Simulation summary

When YGaN2 (Pna21, No. 33) is calculated with r2SCAN meta-GGA, the bulk modulus is 145 GPa.
We ran HSE06 hybrid DFT on Mg5VO6 (C2/m, No. 12) and found that its cell volume per atom is 9.4 Å3/atom.
We ran r2SCAN+rVV10 on the (112) surface of Hg3TeS2 (Imm2) and found that its E_surf is 0.34 J/m2.
When ZrTiSe4 (P2/m, No. 10) is calculated with r2SCAN+rVV10, the calculated density is 5.27 g/cm3, the E_hull (compound itself excluded from the hull) is 20 meV per atom, the cohesive energy per atom is 5.02 eV per atom and the electronic density of states at the Fermi level N(E_F) is 0.02 per eV per atom.